Within r²SCAN, orthorhombic Ti6IrPd5 (Immm) is found to have a mean Bader basin volume V_Bader of Ti of 10.4 Å³, a mean Bader basin volume V_Bader of Ir of 22.7 Å³ and a mean Bader basin volume V_Bader of Pd of 19.8 Å³.
hexagonal Gd3WO6(BO3) (P63) was studied in r²SCAN, where its mean Bader basin volume V_Bader of Gd equals 14.1 Å³, its mean Bader basin volume V_Bader of W equals 8.9 Å³, its mean Bader basin volume V_Bader of B equals 1.4 Å³ and its mean Bader basin volume V_Bader of O equals 13.2 Å³.